Computed values

Crystal  Symmetry  System  Theory  Remark  Energy of substitution [eV]
tantalum molybdenum nitride TaMoN  P4/nmm  Nb at the Ta position, 1 out of 8  DFT (LDA)  doubtful: it includes the strain energy of another functional's geometry  0.11